We ran rev-vdW-DF2 + harmonic transition-state theory on inward diffusion of H at the Si/Ti-terminated Ti5Si3(0001) surface (2.1 H atoms/nm², from its most stable site up to 2.15 Å deep to that 2.15 to 4.3 Å deep, no tunneling) (remark: not checked against measurements) and found that its rate constant at 200 °C expressed as log₁₀(k/s⁻¹) is 8.3, its rate constant at 300 °C expressed as log₁₀(k/s⁻¹) is 9.1 and its rate constant at 400 °C expressed as log₁₀(k/s⁻¹) is 9.7.